1. YRh6Si4 (P-6m2), Fe substituting for Rh (4-fold site), 1 in 18: HISS density of states within about 0.4 eV of the Fermi level 0.246 states/eV per atom
2. Ti₂VN₃(010) surface (P2₁/m, #11), 7.4 Å film: GGA-PBEsol surface energy 2.84 J/m2
3. SrAgBi(110) surface (F-43m, #216), 10.0 Å film: HSE ionization energy 3.91 eV
4. Rh3Sn4 (R-3m): SOGGA density of states within about 0.2 eV of the Fermi level 0.447 states/eV per atom
5. Y₂Co₂In (P4/mbm, #127): r²SCAN (remark: doubtful: it relaxed to a cell whose proportions differ from the given one's by over 8%) density of states within about 0.4 eV of the Fermi level 0.778 states/eV per atom, spin polarisation near the Fermi level -32.10 %, shear modulus (Hill average) 37.27 GPa, Young's modulus (Hill average) 95.57 GPa, elastic constant C11 105.1 GPa, elastic constant C12 47.62 GPa
6. CuCo₂As₂O₈(001) surface (P-1, #2), 18.7 Å film: GGA-PBEsol largest spin moment on one atom 2.585 μB
7. Zn3Tl2Se6 (R3): r²SCAN elastic constant C44 15.52 GPa, highest zone-centre vibration of the computed cell 231.2 cm⁻¹, Poisson's ratio (Hill average) 0.291, longitudinal speed of sound in a polycrystal 3.329 km/s, transverse speed of sound in a polycrystal 1.808 km/s, elastic Debye temperature 202.4 K
8. Nb₄W₅(100) surface (I4/mmm, #139), 4.8 Å film: HSE (remark: doubtful: it includes the strain energy of another functional's geometry) surface energy 3.99 J/m2
9. AsP₃ (Pm, #6), atomically thin sheet, 3 layers: HSE06+D3(BJ) calculated smallest direct gap 1.395 eV
10. AgPbAsS₃(001) surface (P2₁/c, #14), 10.9 Å film: r²SCAN calculated smallest direct gap 1.965 eV
11. IrCo (R3m, #160), Ru dopant on a Co site (site 4 of 4), 6.25% Ru: r²SCAN (remark: not the ground state) lattice constant a 2.653 Å, lattice constant c 50.75 Å, mean distance from the doped site to its 12 nearest neighbours 2.652 Å, change in volume per atom 0.335 %
12. Ag2Cu7 (I4/mmm), (110) surface, 7.7 Å film: HSE work function 4.33 eV
13. MnPt₂Al(110) surface (P4/mmm, #123), 12.1 Å film: GGA-PBEsol (remark: not the ground state) net magnetic moment 1.05 μB/atom
14. Y₄Ag₂InGa(11-20) surface (R-3m, #166), 12.8 Å film: r2SCAN+D3(BJ)-ATM density of states within about 0.2 eV of the Fermi level 0.650 states/eV per atom
15. Hf4ZrCo5 (P4/mmm), (110) surface, 6.6 Å film: HSE (remark: doubtful: it includes the strain energy of another functional's geometry) surface energy 2.34 J/m2
16. Ti₄Nb₄Rh(110) surface (I4/mmm, #139), 13.6 Å film: r²SCAN work function 4.76 eV
17. Sc₂SiTe(10-10) surface (R-3m, #166), 6.8 Å film: HSE calculated band gap 0.00 eV
18. MgZnAg4Si2S8 (Amm2): GGA-PBEsol volume 20.6 Å³/atom
19. Sc₂VO₅ (I-4, #82), In dopant on a vanadium site (4-fold site), 1 in 5: HSE (remark: doubtful: it includes the strain energy of another functional's geometry) substitution energy 4.45 eV
20. Y4Al2O9 (P21/c), neutral O vacancy (site 4 of 9), 60-atom cell, from the pure elements: SevenNet-0 (machine-learned potential) formation energy 6.58 eV
21. AuCu₅, (10-10)-oriented film, about 12 Å thick ({11-20} on the underlying hexagonal axes), with Ag for the outermost Cu: GGA-PBEsol density of states within about 0.2 eV of the Fermi level 0.267 states/eV per atom
22. Ti₂MnTe₆, Cl dopant on a Te site (next to 2 Mn and 1 Ti) in a sheet, 1 in 18: HISS (remark: doubtful) work function 5.37 eV
23. TaNb₂C₃(100) surface (P4/nmm, #129), 7.9 Å film: GGA-PBEsol surface energy 3.52 J/m2
24. Ba₂RuInO₆ (Fm-3m, #225), N dopant on an O site, 1 in 18: r²SCAN (remark: not the ground state) net spin moment of the cell 6 μB, largest spin moment on one atom 1.737 μB